Q: What does DD-PBE0 on HSE06 geometries give for Os on the Ga site in GaN (charge +2, spin 1/2, about Cs symmetry, nucleus: Ga with 4 N at 1.92 to 2.03 Å, 3.29 Å from the atom with the most spin, mean of 2 alike) (remark: the isotropic part lacks core polarization)?
A: The gallium-69 contact hyperfine constant is 32.8 MHz and the axial hyperfine coupling constant b of ⁶⁹Ga (with A∥ = a + 2b) is 4.63 MHz.

Q: What does hybrid DFT (HSE06) give for the complex formed by interstitial Li and Li on the Ga site in monoclinic Ga$_{2}$O$_{3}$ (charge 0, spin 1/2, on the Ga site with 4 O at a mean 1.84 Å, about C1 symmetry, nucleus: Ga with 4 O at 1.82 to 1.86 Å, 3.31 Å from the atom with the most spin) (remark: a lower, rearranged state exists; the isotropic part lacks core polarization)?
A: The gallium-69 contact hyperfine constant is -16.5 MHz and the axial hyperfine coupling constant b of ⁶⁹Ga (with A∥ = a + 2b) is 0.48 MHz.

Q: What does r²SCAN on HSE06 geometries give for Ir on Ga's site in zinc-blende GaAs (F-43m) (charge 0, spin 1, about Cs symmetry, nucleus: Ga with 4 As at 2.45 to 2.47 Å, 4.04 Å from the atom with the most spin, mean of 3 alike) (remark: the ground state is unsure; the isotropic part lacks core polarization; in a test radical the isotropic part was over 25% off the all-electron value)?
A: The gallium-69 contact hyperfine constant is 82.2 MHz and the axial hyperfine coupling constant b of ⁶⁹Ga (with A∥ = a + 2b) is 3.54 MHz.

Task: estimate the hybrid DFT (HSE06) result for Cd on Ga's site next to a vacancy of P in zinc-blende GaP (F-43m) (charge +1, spin 1/2, about Cs symmetry, nucleus: Ga with 4 P at 2.36 to 2.39 Å, 3.68 Å from the atom with the most spin, mean of 2 alike, the higher in isotropic coupling's size of 2 such) (remark: this charge is never the stable one; the isotropic part lacks core polarization).
Answer: gallium-69 contact hyperfine constant 27.1 MHz and axial hyperfine coupling constant b of ⁶⁹Ga (with A∥ = a + 2b) 1.88 MHz